DFT results

Cu3GaS4 in I-42m by r2SCAN => formation energy -0.5 eV per atom